vanadium iron antimonide VFeSb [P63/mmc], under uniaxial strain of +1.5% in the [1-100] direction
functional: GGA-PBEsol
mean transverse strain ε_trans: -0.538 %

AlBN2 [R3m], under uniaxial strain of -0.8% in the [0001] direction
functional: r²SCAN
mean transverse strain ε_trans: 0.131 %